Computed values

AcRb₂S₃TeY (space group Pm, no. 6) / r²SCAN (remark: doubtful) / CBM effective mass 0.57 m0
AgAuH₆K₂ (space group I4/mmm, no. 139) / r²SCAN / CBM effective mass 0.35 m0
AgAlSTe (space group I2₁2₁2₁, no. 24) / r²SCAN / CBM effective mass 0.22 m0
CuInMgSTe₂ (space group Cm, no. 8) / HISS / CBM effective mass 0.17 m0
CdPb₂S₃ (space group Immm, no. 71) / HSE06 (remark: doubtful) / CBM effective mass 0.21 m0
Ga₂MgN₄Sn (space group I4̄2m, no. 121) / PBEsol / CBM effective mass 0.13 m0
SrCaW2O8 (space group I-4) / r²SCAN (remark: doubtful) / CBM effective mass 3.31 m0
ordered AlSb₀.₇₅As₀.₂₅ (space group P4̄3m, no. 215) / revTPSS / CBM effective mass 0.18 m0
ordered In₀.₂Ga₀.₈P (space group I4̄m2, no. 119) / PBEsol / CBM effective mass 0.16 m0
Li2CuSbS4 (space group I-4) / r²SCAN / CBM effective mass 0.40 m0
Pb₂Rb₂Se₄Sr (space group C2/m, no. 12) / r2SCAN+rVV10 / CBM effective mass 0.33 m0
ScInAlN3 (space group P3m1) / WC / CBM effective mass 0.53 m0
ordered Hf₀.₅Zr₀.₅PtS₃Se (space group Cm, no. 8) / HSE06+D3(BJ) (remark: doubtful) / CBM effective mass 0.54 m0
AgCCsSi (space group Ama2, no. 40) / r2SCAN+D3(BJ) (remark: doubtful: it relaxed to a cell whose proportions differ from the given one's by over 8%) / CBM effective mass 0.41 m0
Mg5ZnS2Se2Te2 (space group P1) / rMS-RPBEl / CBM effective mass 0.23 m0
BiBr₆CsZn (space group P312, no. 149) / LDA (remark: doubtful) / CBM effective mass 0.78 m0